Computed values

- ClNa, (110) surface, 10.1-Å-thick slab: PET-OMat-S (machine-learned potential) surface energy 0.32 J/m² [experiment: ClNa (Fm-3m): surface energy 0.3 J/m² (single crystal)]
- ordered CdS0.8Se0.2 [R3m, no. 160], (11-20) surface, 6.2-Å-thick slab: PW91 (remark: doubtful: it includes the strain energy of another functional's geometry) surface energy 0.43 J/m²
- AlCuPt [Ima2, no. 46], (010) surface, 13.1-Å-thick slab: SevenNet-0 (machine-learned potential) surface energy 1.11 J/m²
- C54 TiGe2 [Fddd], (100) surface, 7.4 Å film: LDA surface energy 1.94 J/m²
- γ-CMo, (11-20) surface, 5.8-Å-thick slab: PBE surface energy 3.33 J/m²
- Ni6Pt [C2/m, no. 12], (100) surface, 5.0-Å-thick slab: LDA surface energy 2.99 J/m²
- ilmenite NaSbO3 [R-3], (10-11) surface, 4.5 Å film: PBE+D3(BJ) (remark: doubtful: it includes the strain energy of another functional's geometry) surface energy 1.00 J/m²
- rock-salt HfN [Fm-3m, no. 225], (001) surface, 9.1-Å-thick slab: PW91 (remark: doubtful: it includes the strain energy of another functional's geometry) surface energy 1.53 J/m²
- SeTe [P4/mmm, no. 123], (110) surface, 14.3-Å-thick slab: PET-OMat-S (machine-learned potential) surface energy 0.10 J/m²
- perovskite CdO3Sn, (001) surface, 5.6-Å-thick slab: PBE surface energy 0.97 J/m²
- S phase (Al2CuMg), (001) surface, 7.0-Å-thick slab: r2SCAN surface energy 1.56 J/m²
- tetragonal GeO2, (100) surface, 11.1-Å-thick slab: PET-OMat-S (machine-learned potential) surface energy 0.84 J/m²